BaCuO₂ (P3₁21) / AM05 / density of states N(E) averaged over approximately E_F ± 0.4 eV 0.571 states/eV per atom
Ba2CaPt7B2 (C2/m) / HSE06 / density of states N(E) averaged over approximately E_F ± 0.4 eV 0.177 states/eV per atom
Pd₂Sn₃ (P6₃/mmc), point defect Ag(Pd), 1 in 12 / PBEsol / density of states N(E) averaged over approximately E_F ± 0.4 eV 0.356 states/eV per atom
Be₆Hg₂Mg₃ZnTe₁₂ (Cm) / r²SCAN / directional harmonic mean hole mass ⟨1/m_h*⟩⁻¹ 0.456 mₑ / formation energy referenced to the P3m1 phases of Be₃HgZn₂Te₆ and Be₃HgMg₂Te₆ 2.536 meV per atom
Ba₂ScPd₄Sb₃ (P4̄m2), point defect V(Ba)⁰, 30-atom cell / r²SCAN / average nearest-neighbor outward relaxation at the defect site -0.035 Å / maximum host-atom displacement 0.194 Å
K2TeI2Br2 (Fmmm) / r²SCAN / atomic volume 39.5 Å³ per atom
ordered InTe₀.₂₅Se₀.₃₇₅S₀.₃₇₅ (Cm), 2D sheet, 2 layers / r2SCAN+D3(BJ) / energy of cleavage 0.27 J m-2
ordered Hf₀.₇₅Ti₀.₂₅P, (112̄0) slab, about 7 Å thick, with Sb for the outermost P / r²SCAN / density of states N(E) averaged over approximately E_F ± 0.2 eV 0.603 states/eV per atom